At the rVV10 level, CrPd8 in I4/mmm (spins ferromagnetic) (remark: doubtful: it includes the strain energy of another functional's geometry) shows a formation energy of 0.02 eV atom⁻¹.

According to r2SCAN, Cu2Ag7 in P-31m (at 12 GPa) has an atomic volume of 14.8 Å3/atom.

According to PBE0, NaBiSn2O6 in Cmm2 has a computed E_g^dir of 4.553 eV.

At the r2SCAN level, Ag2GeS2Te in Cmc21 (on the lattice of Ag2SnS2Te) shows a computed E_g^dir of 0.658 eV.

At the HISS level, Sr3C in Cmme shows a computed band gap E_g of 0.00 eV.

According to PBEsol, Ti3VCrN5 in R3m (+2% biaxial strain in the (0001) plane, other dimensions held) has a net spin moment of 0.21 μ_B/atom.

At the HSEsol level, UCoGa5 in P4/mmm shows a computed band gap E_g of 0.00 eV. As measured, it has a band gap of 0 eV (a metal, no gap).

According to PBEsol, BaHSI in P63mc has a computed E_g^dir of 3.800 eV.

At the AM05 level, Hf4FeCuP2 in Pm (+1% uniaxial strain along [001]) shows a computed band gap E_g of 0.00 eV.

According to r2SCAN, Hg3Zn3S2Se4 in Cm has a harmonic mean of the directional hole effective masses of 0.181 m0.

At the MS-PBEl level, RhPbS in P21/c shows a R(589 nm) of 52.87 %, an index of refraction at 589 nm of 4.074, an Im(ñ) at 589 nm of 2.971, an index of refraction at 193 nm of 1.375 and an Im(ñ) at 193 nm of 1.796.

According to HSE06, CsRb3Pd2H8 in P-4 (at 4 GPa) has a cell parameter a of 5.668 Å, a lattice constant c of 7.963 Å, a crystallographic density D_x of 3.961 g cm⁻³, a mean NN distance of 1.977 Å, a distance from cesium to the closest atom in its first coordination shell of 2.864 Å and a distance from Cs to its farthest first-shell neighbor of 2.947 Å.

At the LDA level, SrAu3Ni2 in P6/mmm shows a net spin moment of 0.00 μ_B/atom.

According to PET-OMAD-S (machine-learned potential), Sn2Ge13Si in P3m1 has an atomic volume of 24.0 Å3/atom.

According to PBEsol, Mg2AlTaO6 in R3 (on the lattice of Mg2ScTaO6) has an arithmetic mean of the Voigt and Reuss shear moduli of 73.81 GPa, a Young's modulus E in the Hill approximation of 184.8 GPa, an elastic stiffness constant C11 of 259.6 GPa, an elastic stiffness constant C12 of 82.58 GPa and an elastic stiffness constant C13 of 48.65 GPa.

At the HSE06 level, Cs3RbSe2 in P-4m2 (on the lattice of Cs3RbS2) shows a computed band gap E_g of 2.73 eV.

According to r2SCAN, Mo2VSi2 in P4/mbm (on the lattice of Ti2VSi2) has a density of states within about 0.2 eV of the Fermi energy of 0.799 states/eV per atom.

At the HSE06 level, La4NiO8 in Cmmm (+4.5% shear strain between [010] and [001]) (remark: doubtful: the cells may differ in a second way, such as a distortion that only some of them made, so their differences needn't come from the stated change) shows a computed band gap E_g of 2.27 eV.

At the MS2 level, Sr2CoAl in R3m (remark: doubtful: it includes the strain energy of another functional's geometry) shows a formation energy of 0.07 eV atom⁻¹.

According to TPSS, CoAu5In2Bi2 in P3m1 has a computed band gap E_g of 0.00 eV.

According to DSH, MgPbZnSe3 in P63mc (at 6 GPa) has a computed band gap E_g of 1.74 eV.

According to SCAN, In2Ga2S5Se in C2 has a formation energy of -0.60 eV atom⁻¹.

According to BLYP, L12 Ni3Pt in Pm-3m has a density of states within about 0.2 eV of the Fermi energy of 1.575 states/eV per atom, an electron spin polarization in an energy window around E_F of -66.92 % and a maximum spin magnetic moment on a single atom of 0.659 Bohr magnetons.

At the TM level, V5Ir in Cmmm (-1.5% biaxial strain in the (100) plane) shows a density of states within about 0.2 eV of the Fermi energy of 0.723 states/eV per atom.

According to HSEsol, B2 plutonium monotelluride has a maximum spin magnetic moment on a single atom of 5.657 Bohr magnetons.

At the mBJ level, Li8SnSiO8 in Amm2 (remark: doubtful) shows a harmonic mean of the directional hole effective masses of 7.001 m0.

At the PBEsol level, Cu4Ag2Al9 in C2/m (+1.5% uniaxial strain along [010]) shows a computed band gap E_g of 0.00 eV.

According to r2SCAN, Fe4O5 in I4/m has a density of states within about 0.2 eV of the Fermi energy of 0.532 states/eV per atom, an electron spin polarization in an energy window around E_F of -100 % and a maximum spin magnetic moment on a single atom of 3.933 Bohr magnetons.

At the r2SCAN level, MgAl2GeO6 in R-3 shows a harmonic mean of the directional hole effective masses of 2.225 m0 and a median of the energy distribution of optical transitions of 13.11 eV.

According to r2SCAN, WMoO4 in Amm2 has a computed E_g^dir of 1.491 eV.

According to PBEsol+SOC, Sc2CrCo9 in P4/mmm (remark: doubtful) has a density of states within about 0.4 eV of the Fermi energy of 1.310 states/eV per atom, a maximum spin magnetic moment on a single atom of 1.290 Bohr magnetons and a maximum absolute m_orb over all atomic sites of 0.086 Bohr magnetons.

According to PET-MAD-S 1.6 (machine-learned potential), Al7As3Sb4 in R3 has an elastic stiffness constant C44 of 29.06 GPa, a Voigt-Reuss-Hill Poisson ratio ν_VRH of 0.260, a hardness (Vickers, empirical estimate) of 4.918 GPa, a polycrystalline longitudinal sound velocity of 4.991 km s⁻¹, a transverse elastic wave velocity in the polycrystal of 2.844 km s⁻¹ and a Debye characteristic temperature from elastic data of 315.5 K.